Simulation summary

r²SCAN run on In2Zn2Sr3Ge4 (space group #164) finished: imaginary dielectric function ε_2 (interband only) at 3 eV = 18, imaginary dielectric function ε_2 (interband only) at 5 eV = 7.0
r²SCAN run on Sr2PdIn3 (space group Cm) finished: imaginary dielectric function ε_2 (interband only) at 3 eV = 9.0, imaginary dielectric function ε_2 (interband only) at 5 eV = 4.1
r²SCAN run on RuFe4Ta5 (space group #123) finished: imaginary dielectric function ε_2 (interband only) at 3 eV = 20, imaginary dielectric function ε_2 (interband only) at 5 eV = 14
r²SCAN run on FeMoNb2 (space group #123) finished: imaginary dielectric function ε_2 (interband only) at 0.5 eV = 59, imaginary dielectric function ε_2 (interband only) at 0.75 eV = 45, imaginary dielectric function ε_2 (interband only) at 1 eV = 40, imaginary dielectric function ε_2 (interband only) at 1.25 eV = 35, imaginary dielectric function ε_2 (interband only) at 1.5 eV = 28, imaginary dielectric function ε_2 (interband only) at 2 eV = 30
r²SCAN run on Zn4CuRu (space group #65) finished: imaginary dielectric function ε_2 (interband only) at 3 eV = 11, imaginary dielectric function ε_2 (interband only) at 5 eV = 6.3
r²SCAN run on RuWTi2 (space group #123) finished: imaginary dielectric function ε_2 (interband only) at 0.5 eV = 45, imaginary dielectric function ε_2 (interband only) at 0.75 eV = 43, imaginary dielectric function ε_2 (interband only) at 1 eV = 20, imaginary dielectric function ε_2 (interband only) at 1.25 eV = 18, imaginary dielectric function ε_2 (interband only) at 1.5 eV = 21, imaginary dielectric function ε_2 (interband only) at 2 eV = 23
r²SCAN run on LaY2Au3 (space group P4/mmm) finished: imaginary dielectric function ε_2 (interband only) at 0.5 eV = 66, imaginary dielectric function ε_2 (interband only) at 0.75 eV = 47, imaginary dielectric function ε_2 (interband only) at 1 eV = 34, imaginary dielectric function ε_2 (interband only) at 1.25 eV = 17, imaginary dielectric function ε_2 (interband only) at 1.5 eV = 11, imaginary dielectric function ε_2 (interband only) at 2 eV = 10
r²SCAN run on Re2Lu5C7 (space group #65) finished: imaginary dielectric function ε_2 (interband only) at 0.5 eV = 23, imaginary dielectric function ε_2 (interband only) at 0.75 eV = 19, imaginary dielectric function ε_2 (interband only) at 1 eV = 17, imaginary dielectric function ε_2 (interband only) at 1.25 eV = 14, imaginary dielectric function ε_2 (interband only) at 1.5 eV = 13, imaginary dielectric function ε_2 (interband only) at 2 eV = 14
r²SCAN run on PtTiSc2N (space group #123) finished: imaginary dielectric function ε_2 (interband only) at 0.5 eV = 67, imaginary dielectric function ε_2 (interband only) at 0.75 eV = 33, imaginary dielectric function ε_2 (interband only) at 1 eV = 18, imaginary dielectric function ε_2 (interband only) at 1.25 eV = 14, imaginary dielectric function ε_2 (interband only) at 1.5 eV = 13, imaginary dielectric function ε_2 (interband only) at 2 eV = 15
r²SCAN run on Ru3W (space group #194) finished: imaginary dielectric function ε_2 (interband only) at 3 eV = 40, imaginary dielectric function ε_2 (interband only) at 5 eV = 12
r²SCAN run on Cu3Nb (space group #59) finished: imaginary dielectric function ε_2 (interband only) at 3 eV = 14, imaginary dielectric function ε_2 (interband only) at 5 eV = 11
r²SCAN+rVV10 run on Bi3Te (space group Pmmn) finished: imaginary dielectric function ε_2 (interband only) at 3 eV = 1.9, imaginary dielectric function ε_2 (interband only) at 5 eV = 0.59